Calculated properties

When SiO2 (amorphous) is measured, the electron mass is 0.5 m_e (film, tunnelling effective mass, thermally grown thin oxide, Fowler-Nordheim tunnelling). With DFT (r2SCAN), we obtain for moganite (SiO2) (uniaxial [100] strain of -1.5%) a mean electron effective mass of 0.49 electron masses.
With PET-OMat-S (machine-learned potential), we obtain for AgZnBi (C2/m) a formation energy of 0.06 eV per atom.